First-principles data

Mn2Sn3O8 (C2/m); HSE12s; theoretical band gap: 2.62 eV
EuAgSeF, (101) film, about 11 Å thick, with S for the outermost Se; PBEsol; theoretical band gap: 0.00 eV
(110)-oriented Heusler ThAu2In surface, d_slab = 5.0 Å; HSE06; theoretical band gap: 0.00 eV
Sr12Si3GeO4 (Pm); PBEsol; theoretical band gap: 0.28 eV